ordered In$_{0.125}$Ga$_{0.875}$As in F$\bar{4}$3m
functional: r²SCAN
volume: 23.4 Å³ per atom